Computed values

HSE predicts that a substitutional vanadium impurity at the Si site (site 1 of 2) in two-layer pseudowollastonite (calcium metasilicate) (1-in-6 replacement) has a unit cell dimension a of 11.93 angstrom, a b of 6.933 angstrom, a c of 10.55 angstrom, a mean dopant-site bond length (CN = 4) of 1.771 angstrom and a relative variation of the volume per atom of 1.720 %.
r²SCAN gives a substitutional Ba impurity at the K site (Ba_K) in potassium tetrafluorobromate (#140) (1-in-4 replacement) a theoretical widest band gap in the vicinity of the Fermi level of 1.816 eV and a theoretical energy separation between the highest filled and lowest empty states of 0.000 eV.
r²SCAN-L predicts that Nb2MoSi2 (P4/mbm) has a theoretical band-gap energy of 0.00 eV.
r²SCAN+SOC predicts that Cd substituting for Ag in Au2Ag (I4/mmm) (1 in 9) has a density of states within about 0.4 eV of the Fermi energy of 0.278 states/eV per atom.
HSE gives Ag3 Au1 Pt2(0001) (#164) (film thickness 7.1 Å) a density of states within about 0.2 eV of the Fermi energy of 0.348 states/eV per atom.
HSE predicts that a neutral Y vacancy (7-fold site) in Y2MnS4 (Cmc21) (28-atom cell) (remark: not the ground state) has a theoretical widest band gap in the vicinity of the Fermi level of 0.688 eV, a theoretical energy separation between the highest filled and lowest empty states of 0.039 eV, a cell spin magnetic moment of 17 Bohr magnetons and a highest spin magnetic moment among all atomic sites of 4.527 Bohr magnetons.
r²SCAN predicts that a two-dimensional crystal of gallium telluride (#166) (2-layer stack) has a valence band maximum below the vacuum level of 5.10 eV. Experimentally, GaTe (C2/m) has an ionisation energy of 4.95 eV.
HSE12 predicts that B2 C6 La1 (#191) (remark: doubtful: it includes the strain energy of another functional's geometry) has an enthalpy of mixing ΔH_mix from the P6/mmm end members LaC8 and LaB8 of -354.1 meV atom⁻¹.